DFT results

Crystal & System & Theory & Remark & Ground-state IAO charge of Ga [e] \\
\hline
coherently strained Al$_{0.5}$Ga$_{0.5}$N on GaN(0001) & Ga atom (bonded to 4 N at 1.96 to 1.97 Å; 6.0 Å into the Al0.5Ga0.5N from the interface at the N face (000-1) of GaN) in a stack & DFT-HSE06 & one small model of the interface; the alloy is an ordered stand-in & 0.84 \\
a-HfO$_{2}$/a-In$_{3}$GaZn$_{2}$O$_{8}$ stack & Ga atom (bonded to 5 O at 1.88 to 1.96 Å; 3.5 Å into the amorphous In3GaZn2O8 from the interface) in a stack & DFT-HSE06 & one small model of the interface & 1.05 \\